Compound & Space group & Functional & Single-crystal elastic constant C11 [GPa] & Single-crystal elastic constant C12 [GPa] & Single-crystal elastic constant C13 [GPa] & Single-crystal elastic constant C33 [GPa] & Single-crystal elastic constant C44 [GPa] & Single-crystal elastic constant C66 [GPa] \\
\hline
Al4LaSc5 & #123 & DFT (r2SCAN) & 94.7 & 43.1 & 52.4 & 81.7 & 65.6 & 72.5 \\